Computed values

Q: What does HSE06 + spin-orbit coupling give for electrons in Ba2SSe3 in P1, no. 1?
A: The 600 K Seebeck coefficient when doped to 1e+18 carriers per cubic centimeter is -657 μV/K, the 600 K Seebeck coefficient when doped to 1e+19 carriers per cubic centimeter is -458 μV/K, the 600 K Seebeck coefficient when doped to 1e+20 carriers per cubic centimeter is -260 μV/K and the 600 K Seebeck coefficient when doped to 1e+21 carriers per cubic centimeter is -64 μV/K.